Calculated properties

C1 Ge1 Si3 Sn5 in Cm, monoclinic, at 1.5 GPa by GGA-PBEsol -> density of states within about 0.2 eV of the Fermi level 0.066 states/eV per atom
Mo3W2Al in P4/mmm by WC -> density of states within about 0.2 eV of the Fermi level 0.947 states/eV per atom